Relaxed structures from a DFT study of Sr on Ga's site in GaAl7N8 (Cm)

They can include metastable forms and reference structures, such as a clean host or a free molecule. Learned potentials proposed many of the starting structures, and made any amorphous part.

A periodic cell (Al28Ga3N32Sr, charge +1), relaxed in HSE06 with forces of up to 0.17 eV/Å left:
64
Lattice="-5.0094 -6.2314 -5.3961 5.0094 -6.2314 5.3961 -5.0098 -6.2314 5.3975" pbc="T T T"
Sr -4.913 -6.231 -5.281
Al -5.037 -7.844 -2.577
N -4.362 -9.392 -1.823
Al -2.47 -9.371 -1.807
N -4.42 -6.23 -1.84
Al -2.505 -6.231 -1.805
Al -2.47 -3.089 -1.807
N -6.98 -12.462 0.007
N -1.899 -9.367 -0.001
N -6.943 -9.32 -0.028
Ga -5.011 -9.344 -0.013
Al -4.991 -6.23 -0.006
N -1.959 -6.23 -0.006
N -1.899 -3.093 -0.001
Al -7.351 -10.853 0.938
N -4.475 -10.914 0.94
Al -2.586 -10.899 0.902
N -4.387 -7.775 0.858
Al -2.505 -7.796 0.894
N 0.63 -7.785 0.907
Al -2.505 -4.664 0.894
N 0.63 -4.675 0.907
N 0.766 -10.527 1.123
N 0.766 -1.934 1.123
Al -4.995 -7.773 2.633
N -6.879 -14.021 2.744
Al -4.997 -14.022 2.724
N -1.905 -14.022 2.686
N -6.879 -10.902 2.744
Al -4.997 -10.902 2.725
N -1.905 -10.901 2.686
N -1.881 -7.816 2.674
Al -0.002 -7.785 2.677
Al -0.002 -4.675 2.677
N -1.881 -4.645 2.674
Al -0.028 -10.848 2.818
N -4.297 -6.231 3.314
Al -2.464 -6.231 3.521
N -4.417 -15.599 3.595
Al -2.515 -15.589 3.581
N -4.373 -12.462 3.559
Al -2.483 -12.461 3.592
N -4.418 -9.325 3.595
Al -2.515 -9.334 3.581
N 0.647 -9.3 3.573
N 0.534 -6.23 3.556
Al 2.441 -6.23 3.571
Al -5.03 -15.47 5.361
Ga -5.025 -12.462 5.378
N -1.882 -12.461 5.382
Al -5.03 -9.454 5.361
N -1.933 -9.371 5.368
Ga -0.001 -9.348 5.383
Al 0.047 -6.23 5.381
N 2.771 -6.23 5.387
Al -2.486 -14.003 6.286
Al -2.486 -10.92 6.286
N 0.622 -10.916 6.254
Al -2.342 -7.839 6.334
N 0.535 -7.778 6.336
Al 2.423 -7.793 6.298
Al 0.014 -10.919 8.029
N -1.895 -14.006 8.078
N -1.895 -10.918 8.078

A periodic cell (Al28Ga3N32Sr, charge +3), relaxed in HSE06 with forces of up to 0.73 eV/Å left:
64
Lattice="-5.0094 -6.2314 -5.3961 5.0094 -6.2314 5.3961 -5.0098 -6.2314 5.3975" pbc="T T T"
N -3.969 -6.994 -4.008
N -3.89 -5.725 -3.919
Al -5.062 -7.75 -2.501
N -4.413 -9.356 -1.861
Al -2.541 -9.39 -1.852
Al -7.54 -9.379 -1.81
Al -2.516 -6.273 -1.719
N -4.427 -6.294 -1.561
Sr -0.249 -11.493 -0.264
N -7.043 -9.413 0.005
N -1.946 -9.374 -0.009
Ga -5.071 -9.342 -0.023
N -1.917 -6.268 0.046
Ga 0.023 -6.138 0.039
N -1.913 -3.102 -0.018
Al -7.148 -11.043 0.907
N -4.54 -10.918 0.94
N -4.447 -7.829 0.929
Al -2.587 -7.797 0.948
N 0.615 -7.778 0.898
Al -2.518 -4.683 0.9
N 0.626 -4.551 0.925
Al -2.69 -10.899 0.954
Al -4.982 -14.004 2.623
N -6.878 -14.04 2.745
N -1.909 -14.035 2.69
Al -5.019 -10.938 2.727
N -1.887 -10.946 2.675
N -1.906 -7.851 2.675
Al -5.023 -7.784 2.702
Al -0.042 -7.824 2.651
N -1.917 -4.651 2.666
Al -0.05 -4.663 2.682
N -6.901 -10.957 2.769
Al -0.023 -11.038 2.938
N -4.304 -6.222 3.319
N 0.612 -9.392 3.475
Al -2.458 -6.255 3.526
Al 2.411 -6.277 3.513
N 0.553 -6.246 3.451
N -4.452 -15.588 3.575
N -4.39 -12.49 3.578
Al -2.499 -12.49 3.617
N -4.408 -9.361 3.583
Al -2.503 -9.358 3.582
Al 2.493 -9.355 3.554
Al -5.278 -14.953 5.076
Al -5.128 -9.556 5.224
Ga -0.015 -9.359 5.319
N -1.717 -6.27 5.276
Al 0.194 -6.258 5.292
N -1.944 -12.479 5.423
N -1.98 -9.352 5.386
N 2.663 -6.216 5.367
Al -0.05 -12.502 5.529
N 0.621 -10.904 6.216
Al -2.511 -14.058 6.301
Al -2.492 -10.904 6.307
N 0.57 -7.821 6.281
Al 2.462 -7.792 6.287
Al -2.209 -7.738 6.262
Al 0.033 -10.901 7.923
N -1.915 -14.052 8.083
N -1.871 -10.934 8.099

A periodic cell (Al28Ga3N32Sr, charge +2, net moment 3 μB), relaxed in HSE06 with forces of up to 0.12 eV/Å left:
64
Lattice="-5.0094 -6.2314 -5.3961 5.0094 -6.2314 5.3961 -5.0098 -6.2314 5.3975" pbc="T T T"
Al -4.99 -7.843 -2.671
Al -7.505 -9.359 -1.796
N -4.362 -9.382 -1.804
Al -2.486 -9.356 -1.799
N -4.408 -6.241 -1.825
Al -2.501 -6.244 -1.8
Al -2.466 -3.115 -1.776
N -7.01 -12.457 0.002
Al -5.039 -12.468 0.017
Ga -5.01 -9.354 -0.028
N -1.888 -9.374 0.009
N -6.936 -9.323 -0.004
Al -4.983 -6.241 -0.02
N -1.943 -6.244 -0.002
Al 0.029 -3.165 0.034
N -1.884 -3.111 0.014
N -4.468 -10.934 0.945
N -4.374 -7.78 0.875
Al -2.489 -7.793 0.894
N 0.643 -7.781 0.931
Al -2.48 -4.68 0.886
N 0.634 -4.695 0.925
Al -7.379 -10.852 0.952
Al -2.602 -10.827 0.965
N 0.669 -1.769 1.021
N 0.746 -10.531 1.119
Al -5.02 -7.885 2.605
N -6.883 -14.03 2.726
Al -5.004 -14.007 2.722
N -1.893 -14.037 2.708
N -6.877 -10.907 2.745
N -1.894 -10.907 2.699
N -1.868 -7.829 2.678
Al 0.01 -7.811 2.689
Al 0.014 -4.65 2.683
N -1.869 -4.646 2.675
Al -4.996 -10.928 2.753
Al -0.012 -10.875 2.826
N -4.239 -6.236 3.147
Al -2.337 -6.235 3.527
Al 2.395 -6.235 3.499
N -4.413 -15.604 3.6
N -4.362 -12.477 3.574
Al -2.474 -12.479 3.602
N -4.412 -9.342 3.606
Al -2.51 -9.343 3.606
N 0.656 -9.319 3.582
N 0.52 -6.235 3.598
Sr -4.981 -18.589 5.315
Al -5.018 -15.45 5.373
Ga -5.01 -12.454 5.389
N -1.87 -12.462 5.395
N -1.93 -9.363 5.389
Ga -0.01 -9.334 5.38
N 2.691 -6.233 5.399
Al -2.481 -14.001 6.286
Al -2.496 -10.919 6.28
N 0.637 -10.922 6.254
Al -2.503 -7.846 6.341
N 0.571 -7.763 6.327
Al 2.451 -7.878 6.36
Al -0.014 -10.826 7.975
N -1.89 -14.01 8.106
N -1.889 -10.926 8.1

A periodic cell (Al28Ga3N32Sr, net moment 1 μB), relaxed in DD-RSH-CAM with forces of up to 0.17 eV/Å left:
64
Lattice="-5.0094 -6.2314 -5.3961 5.0094 -6.2314 5.3961 -5.0098 -6.2314 5.3975" pbc="T T T"
Al -5.024 -7.841 -2.568
N -4.361 -9.39 -1.81
Al -2.464 -9.362 -1.788
N -4.421 -6.225 -1.834
Al -2.51 -6.22 -1.803
Al -2.481 -3.086 -1.81
N -6.967 -12.465 0.007
Al -4.964 -12.448 -0.002
Ga -5.021 -9.355 -0.002
N -1.895 -9.351 0.007
N -6.947 -9.319 -0.027
Al -4.987 -6.22 -0.009
N -1.957 -6.221 -0.005
N -1.895 -3.088 0.004
N -4.387 -7.775 0.849
N -4.455 -10.906 0.95
Al -2.565 -10.89 0.905
Al -7.485 -10.844 0.936
Al -2.5 -7.792 0.893
N 0.626 -7.773 0.906
Al -2.508 -4.664 0.897
N 0.631 -4.686 0.91
N 0.714 -10.637 1.052
N 0.782 -1.97 1.142
Al -4.986 -7.765 2.619
N -6.878 -14.014 2.75
Al -4.997 -14.017 2.74
N -1.896 -14.014 2.683
N -6.888 -10.896 2.738
Al -5.009 -10.898 2.715
N -1.896 -10.891 2.691
Al 0.018 -10.829 2.721
N -1.875 -7.811 2.676
Al 0.007 -7.788 2.676
Al 0.005 -4.669 2.682
N -1.873 -4.633 2.674
N -4.279 -6.22 3.279
Al -2.455 -6.223 3.524
N -4.412 -15.583 3.597
Al -2.518 -15.58 3.587
N -4.369 -12.449 3.557
Al -2.475 -12.444 3.587
N -4.418 -9.318 3.6
Al -2.504 -9.336 3.58
N 0.645 -9.295 3.588
N 0.532 -6.225 3.56
Al 2.434 -6.221 3.574
Al -4.986 -15.543 5.42
Ga -5.018 -12.476 5.38
N -1.882 -12.459 5.383
Al -5.023 -9.469 5.371
N -1.93 -9.371 5.374
Ga 0.001 -9.347 5.374
N 2.743 -6.228 5.388
Sr -4.946 -6.339 5.46
Al -2.498 -14.006 6.288
Al -2.486 -10.917 6.289
N 0.623 -10.908 6.258
Al -2.33 -7.836 6.338
N 0.523 -7.776 6.347
Al 2.405 -7.786 6.301
Al 0.022 -10.903 8.037
N -1.889 -13.997 8.083
N -1.893 -10.908 8.082

A periodic cell (Al28Ga3N32Sr, charge -1), relaxed in DD-RSH-CAM:
64
Lattice="-5.0094 -6.2314 -5.3961 5.0094 -6.2314 5.3961 -5.0098 -6.2314 5.3975" pbc="T T T"
Al -4.976 -7.853 -2.662
N -4.361 -9.4 -1.795
Al -2.472 -9.365 -1.791
Al -7.516 -9.349 -1.807
N -4.416 -6.23 -1.823
Al -2.513 -6.23 -1.802
Al -2.472 -3.096 -1.791
N -6.946 -12.462 0.004
Al -4.954 -12.462 0.012
Ga -5.024 -9.358 -0.011
N -1.887 -9.366 0.011
N -6.948 -9.321 -0.02
Al -4.984 -6.23 -0.017
N -1.959 -6.23 0
N -1.887 -3.095 0.011
N -4.385 -7.785 0.848
Al -7.47 -10.858 0.941
Al -2.586 -10.892 0.917
Al -2.5 -7.8 0.894
N 0.628 -7.765 0.906
Al -2.5 -4.661 0.893
N 0.628 -4.696 0.906
N -4.468 -10.904 0.966
N 0.742 -10.607 1.083
N 0.742 -1.854 1.083
Al -4.975 -7.782 2.621
N -6.885 -14.02 2.75
Al -5.01 -14.025 2.737
N -1.89 -14.025 2.693
N -6.884 -10.903 2.749
Al -5.009 -10.899 2.737
N -1.89 -10.899 2.694
Al 0.033 -10.839 2.734
N -1.868 -7.826 2.672
Al 0.008 -7.797 2.675
Al 0.008 -4.663 2.675
N -1.868 -4.634 2.672
N -4.243 -6.23 3.22
Al -2.435 -6.23 3.528
N -4.411 -15.597 3.604
N -4.362 -12.462 3.559
Al -2.463 -12.462 3.588
N -4.411 -9.327 3.604
Al -2.506 -9.343 3.588
N 0.648 -9.292 3.601
N 0.519 -6.23 3.554
Al 2.41 -6.23 3.571
Al -4.974 -15.534 5.433
Ga -5.016 -12.462 5.383
N -1.88 -12.462 5.39
Al -4.974 -9.389 5.433
N -1.938 -9.371 5.376
Ga -0.014 -9.334 5.385
Sr -5.008 -6.23 5.376
N 2.674 -6.23 5.389
N 0.625 -10.908 6.245
Al -2.496 -14.009 6.29
Al -2.496 -10.915 6.29
Al -2.461 -7.835 6.337
Al 2.423 -7.799 6.313
N 0.541 -7.788 6.363
Al 0.035 -10.91 8.017
N -1.888 -14.003 8.089
N -1.888 -10.92 8.089

A periodic cell (Al28Ga3N32Sr, net moment 1 μB), relaxed in DD-RSH-CAM:
64
Lattice="-5.0094 -6.2314 -5.3961 5.0094 -6.2314 5.3961 -5.0098 -6.2314 5.3975" pbc="T T T"
Al -4.988 -7.833 -2.666
N -4.367 -9.382 -1.794
Al -2.482 -9.352 -1.777
N -4.418 -6.23 -1.807
Al -2.516 -6.23 -1.793
Al -2.482 -3.108 -1.777
N -6.96 -12.462 0.005
Al -4.954 -12.462 0.032
N -2.286 -12.462 0.002
Ga -5.024 -9.363 -0.01
N -1.893 -9.363 0.018
N -6.95 -9.323 -0.004
Al -4.994 -6.23 -0.018
N -1.958 -6.23 0.009
Ga -0.008 -6.23 -0.003
Al 0.024 -3.152 0.05
N -1.893 -3.097 0.018
Al 0.024 -9.308 0.05
Al -2.57 -10.897 0.928
N -4.38 -7.771 0.87
Al -2.488 -7.802 0.894
N 0.626 -7.773 0.916
Al -2.488 -4.659 0.894
N 0.626 -4.688 0.916
Al -7.486 -10.857 0.953
N -4.46 -10.904 0.973
N 0.712 -10.654 1.064
N 0.712 -1.806 1.064
Al -5.024 -7.875 2.593
Al -5.011 -14.014 2.745
N -1.897 -14.025 2.708
Al -5.011 -10.91 2.745
N -1.897 -10.898 2.708
Al 0.022 -10.859 2.731
N -1.865 -7.828 2.679
Al 0.018 -7.812 2.681
N -1.865 -4.632 2.679
Al 0.018 -4.649 2.681
N -6.888 -14.02 2.751
N -6.888 -10.904 2.751
N -4.204 -6.23 3.102
Al -2.301 -6.23 3.538
N -4.414 -15.6 3.617
Al -2.503 -15.574 3.6
N -4.366 -12.462 3.573
Al -2.469 -12.462 3.598
N -4.414 -9.323 3.617
Al -2.503 -9.35 3.6
N 0.642 -9.309 3.603
N 0.502 -6.23 3.57
Al 2.393 -6.23 3.589
Sr -4.959 -6.23 5.245
N -1.884 -12.462 5.402
N -1.941 -9.368 5.392
Ga -0.014 -9.329 5.386
Al -2.503 -14.006 6.293
Al -2.503 -10.917 6.293
N 0.63 -10.921 6.267
Al -2.476 -7.835 6.349
Al 2.439 -7.795 6.324
N 0.549 -7.788 6.369
Al -0.015 -10.817 7.989
N -1.896 -14.003 8.106
N -1.896 -10.921 8.106

A periodic cell (Al28Ga3N32Sr, charge +1), relaxed in DD-RSH-CAM with forces of up to 0.22 eV/Å left:
64
Lattice="-5.0094 -6.2314 -5.3961 5.0094 -6.2314 5.3961 -5.0098 -6.2314 5.3975" pbc="T T T"
Sr -4.912 -6.231 -5.28
Al -5.038 -7.843 -2.573
Al -7.524 -9.359 -1.814
N -4.363 -9.389 -1.827
Al -2.471 -9.371 -1.809
N -4.419 -6.23 -1.839
Al -2.504 -6.231 -1.806
Al -2.472 -3.09 -1.808
N -6.978 -12.462 0.007
N -1.901 -9.368 -0.003
N -6.943 -9.321 -0.026
Ga -5.008 -9.344 -0.013
Al -4.993 -6.23 -0.003
N -1.959 -6.23 -0.007
N -1.9 -3.093 -0.003
Al -7.345 -10.854 0.936
N -4.473 -10.916 0.941
Al -2.587 -10.901 0.903
N -4.387 -7.773 0.86
Al -2.506 -7.795 0.893
N 0.629 -7.789 0.908
Al -2.506 -4.665 0.893
N 0.629 -4.671 0.908
N 0.766 -10.53 1.121
N 0.766 -1.93 1.121
Al -4.995 -7.772 2.633
N -6.878 -14.022 2.741
Al -4.997 -14.021 2.722
N -1.905 -14.022 2.688
N -6.878 -10.902 2.741
Al -4.997 -10.903 2.722
N -1.905 -10.901 2.687
N -1.881 -7.815 2.673
Al -0.003 -7.786 2.677
Al -0.003 -4.675 2.677
N -1.881 -4.646 2.674
Al -0.029 -10.849 2.822
N -4.298 -6.231 3.314
Al -2.468 -6.231 3.519
N -4.417 -15.598 3.595
N -4.373 -12.462 3.558
Al -2.485 -12.461 3.593
N -4.417 -9.326 3.595
Al -2.515 -9.333 3.582
N 0.646 -9.303 3.569
N 0.533 -6.23 3.554
Al 2.439 -6.23 3.573
Al -5.032 -15.465 5.36
Ga -5.021 -12.462 5.382
N -1.885 -12.461 5.383
Al -5.032 -9.459 5.36
N -1.933 -9.37 5.37
Ga 0.002 -9.348 5.383
Al 0.051 -6.23 5.38
N 2.769 -6.23 5.388
Al -2.488 -14.004 6.286
Al -2.488 -10.919 6.287
N 0.622 -10.919 6.256
Al -2.336 -7.838 6.333
N 0.537 -7.776 6.337
Al 2.423 -7.791 6.299
Al 0.014 -10.921 8.029
N -1.896 -14.006 8.079
N -1.896 -10.918 8.079

A periodic cell (Al28Ga3N32Sr, charge +3), relaxed in DD-RSH-CAM with forces of up to 0.13 eV/Å left:
64
Lattice="-5.0094 -6.2314 -5.3961 5.0094 -6.2314 5.3961 -5.0098 -6.2314 5.3975" pbc="T T T"
N -3.959 -6.975 -3.99
N -3.894 -5.73 -3.918
Al -5.058 -7.747 -2.495
N -4.413 -9.355 -1.864
Al -2.542 -9.385 -1.853
Al -7.541 -9.379 -1.808
Al -2.515 -6.27 -1.718
N -4.432 -6.288 -1.558
Sr -0.255 -11.521 -0.268
N -7.036 -9.412 0.004
N -1.943 -9.369 -0.008
Ga -5.065 -9.337 -0.025
N -1.919 -6.264 0.048
Ga 0.022 -6.149 0.03
N -1.92 -3.109 -0.017
Al -7.149 -11.04 0.908
N -4.543 -10.913 0.935
N -4.448 -7.825 0.927
Al -2.59 -7.789 0.949
N 0.611 -7.779 0.899
Al -2.527 -4.688 0.907
N 0.619 -4.563 0.92
Al -2.693 -10.902 0.95
Al -4.979 -13.997 2.627
N -6.87 -14.037 2.749
N -1.905 -14.035 2.689
Al -5.014 -10.939 2.721
N -1.887 -10.94 2.673
N -1.902 -7.852 2.673
Al -5.021 -7.781 2.696
Al -0.038 -7.827 2.653
N -1.915 -4.651 2.669
Al -0.048 -4.66 2.677
N -6.894 -10.955 2.768
Al -0.023 -11.035 2.939
N -4.294 -6.224 3.312
N 0.612 -9.392 3.48
Al 2.492 -9.356 3.55
Al -2.452 -6.258 3.527
Al 2.412 -6.276 3.513
N 0.555 -6.245 3.451
N -4.454 -15.588 3.573
N -4.384 -12.485 3.573
Al -2.499 -12.487 3.611
N -4.413 -9.36 3.579
Al -2.509 -9.354 3.585
Al -5.269 -14.966 5.082
Al -5.139 -9.58 5.212
Ga -0.013 -9.362 5.324
N -1.713 -6.269 5.283
Al 0.198 -6.257 5.296
N -1.946 -12.478 5.422
N -1.977 -9.347 5.386
N 2.658 -6.218 5.367
Al -0.047 -12.497 5.53
N 0.615 -10.903 6.225
Al -2.514 -14.06 6.3
Al -2.497 -10.899 6.303
N 0.565 -7.822 6.283
Al 2.456 -7.792 6.285
Al -2.208 -7.737 6.269
Al 0.03 -10.907 7.928
N -1.916 -14.051 8.08
N -1.876 -10.93 8.096

A periodic cell (Al28Ga3N32Sr, charge +2, net moment 3 μB), relaxed in DD-RSH-CAM:
64
Lattice="-5.0094 -6.2314 -5.3961 5.0094 -6.2314 5.3961 -5.0098 -6.2314 5.3975" pbc="T T T"
Al -4.989 -7.842 -2.674
Al -7.502 -9.358 -1.796
N -4.362 -9.381 -1.81
Al -2.486 -9.357 -1.802
N -4.412 -6.241 -1.819
Al -2.505 -6.244 -1.799
Al -2.468 -3.117 -1.778
N -7.008 -12.458 0
Al -5.039 -12.471 0.015
Ga -5.006 -9.351 -0.028
N -1.89 -9.373 0.008
N -6.937 -9.326 -0.004
Al -4.987 -6.24 -0.014
N -1.946 -6.242 -0.002
Al 0.028 -3.156 0.035
N -1.887 -3.112 0.012
N -4.466 -10.938 0.945
N -4.373 -7.777 0.878
Al -2.488 -7.791 0.895
N 0.642 -7.787 0.925
Al -2.48 -4.679 0.888
N 0.636 -4.685 0.92
Al -7.368 -10.857 0.952
Al -2.603 -10.825 0.965
N 0.67 -1.755 1.018
N 0.751 -10.543 1.12
Al -5.02 -7.888 2.604
N -6.885 -14.029 2.727
Al -5.007 -14.008 2.721
N -1.894 -14.036 2.709
N -6.878 -10.91 2.745
N -1.895 -10.91 2.698
N -1.866 -7.829 2.679
Al 0.012 -7.811 2.684
Al 0.015 -4.651 2.679
N -1.868 -4.648 2.678
Al -4.998 -10.925 2.752
Al -0.014 -10.877 2.829
N -4.239 -6.238 3.154
Al -2.335 -6.236 3.525
Al 2.394 -6.237 3.493
N -4.411 -15.605 3.604
N -4.364 -12.476 3.571
Al -2.476 -12.48 3.604
N -4.409 -9.343 3.606
Al -2.508 -9.343 3.605
N 0.652 -9.32 3.579
N 0.522 -6.235 3.596
Sr -4.982 -18.583 5.316
Al -5.021 -15.453 5.376
Ga -5.009 -12.453 5.393
N -1.875 -12.463 5.396
N -1.933 -9.362 5.388
Ga -0.008 -9.332 5.382
N 2.692 -6.234 5.397
Al -2.482 -14.004 6.285
Al -2.495 -10.917 6.28
N 0.637 -10.923 6.26
Al -2.503 -7.845 6.342
N 0.575 -7.76 6.331
Al 2.45 -7.882 6.361
Al -0.013 -10.826 7.978
N -1.89 -14.012 8.105
N -1.887 -10.927 8.101
